First-principles data

compound  case  theory  remark  solute segregation energy, referenced to a substitutional site in bulk Cu (negative values favour segregation) [eV]
sigma-5 (210)[001] symmetric tilt grain boundary in fcc Cu with Sc impurity  substitutional at the most compressed Cu site, one solute per 0.86 nm²  r²SCAN  this method missed its lab check  0.05
titanium at the coincidence-site-lattice interface between copper (111) and titanium-terminated TiN(111)  substitutional at the Cu site under greatest compression, 0.66 nm² per solute, 4:3 supercell matching, rotation 30°, in-plane strain in TiN of -2.4% and -2.4%  r²SCAN  not checked against measurements; an idealized interface, with no sites tried inside the TiN  -0.10